With DFT-PBEsol, we obtain for Pd-site Ag in Fe₃PtPdNi₃ in P4mm (sublattice concentration 1/4) a density of states within about 0.4 eV of the Fermi level of 1.014 states/eV per atom, a spin polarisation near the Fermi level of -43.48 %, a net spin moment of the cell of 43.04 μB and a largest spin moment on one atom of 2.901 μB.
With DFT-r2SCAN, we obtain for a neutral Sn-on-Sc antisite in ScNiSn in P-62m (27-atom cell) a density of states within about 0.4 eV of the Fermi level of 0.369 states/eV per atom.
With optPBE-vdW, we obtain for CaLa₃Se₄ in Cmmm a density of states within about 0.4 eV of the Fermi level of 0.578 states/eV per atom.
Calculations on Ru₃CuAl₄ in Pmmm with r2SCAN+SOC yield a density of states within about 0.4 eV of the Fermi level of 0.279 states/eV per atom.
With TM, we obtain for a neutral Pt vacancy (site 3 of 3) in VPt₅Ni₆ in Immm (36-atom supercell) a density of states within about 0.4 eV of the Fermi level of 1.368 states/eV per atom.
With DFT-PBEsol, we obtain for Cu-site Ni (site 2 of 2) in Co₃Ag₂Cu₂ in R3m (with 12.5% nickel) a density of states within about 0.4 eV of the Fermi level of 0.818 states/eV per atom, a spin polarisation near the Fermi level of -56.76 %, a net spin moment of the cell of 19.86 μB and a largest spin moment on one atom of 1.726 μB.
With mBEEF, we obtain for full-Heusler LiRhGa₂ a density of states within about 0.4 eV of the Fermi level of 0.368 states/eV per atom.
With rMS-RPBEl, we obtain for Ti₂TaSb in P4₂/mmc a density of states within about 0.4 eV of the Fermi level of 1.245 states/eV per atom.
Calculations on Co-site Pd in LaCoIn₅ in P4/mmm (sublattice concentration 1/4) with optB86b-vdW yield a density of states within about 0.4 eV of the Fermi level of 0.493 states/eV per atom.
Calculations on Pb substituting for Ge (site 1 of 3) in RhGe4 in P3121 (1 in 24) with DFT-r2SCAN yield a density of states within about 0.4 eV of the Fermi level of 0.253 states/eV per atom.
With vdW-DF-cx, we obtain for VWB₂ in Amm2 a density of states within about 0.4 eV of the Fermi level of 0.430 states/eV per atom.
Calculations on a neutral Mn vacancy in BaMnIrAs2 in I-4m2 (25-atom cell) with DFT-r2SCAN (remark: not the ground state) yield a density of states within about 0.4 eV of the Fermi level of 0.579 states/eV per atom, a spin polarisation near the Fermi level of 19.60 %, a net spin moment of the cell of 11.59 μB and a largest spin moment on one atom of 3.542 μB.
With OFR2, we obtain for CrRh₃ in Pm3̄m a density of states within about 0.4 eV of the Fermi level of 1.062 states/eV per atom, a spin polarisation near the Fermi level of 27.53 % and a largest spin moment on one atom of 2.205 μB.
With MS-B86bl, we obtain for O substituting for N (site 2 of 2) in Mo4N3 in Imm2 (16.7% O) a density of states within about 0.4 eV of the Fermi level of 0.420 states/eV per atom.
Calculations on a neutral Ga-on-Au antisite (5-fold site) in Ba2Au3AgGa4 in P-4m2 (30-atom cell) with r2SCAN+SOC yield a density of states within about 0.4 eV of the Fermi level of 0.484 states/eV per atom.
With DFT-HSE06, we obtain for Ta3Ni in Pm-3n a density of states within about 0.4 eV of the Fermi level of 0.774 states/eV per atom.